DFT results

bare α-Al2O3(0001), surface Al atom (bonded to 3 O, and to N of the adsorbate; 0.3 Å above the adsorbate-free surface's top heavy atom) beside intact adsorbed pyridine, coverage 0.73 per nm² by r2SCAN ΔSCF on r2SCAN+rVV10 geometries => Al 2p3/2 CLS relative to the substrate component -0.53 eV, ΔBE_initial(Al 2p3/2) vs. substrate peak -0.82 eV, final-state (screening) contribution to the Al 2p3/2 binding energy shift from the substrate line 0.29 eV